HfNbO7Si2 (C2) (constrained to the HfVSi2O7 lattice) was studied in hybrid DFT (HSE06), where its average DOS within approximately ±0.4 eV of the Fermi level equals 0.241 states/eV per atom.

PdTiZr (Cmcm) was studied in LAK, where its average DOS within approximately ±0.4 eV of the Fermi level equals 0.682 states/eV per atom.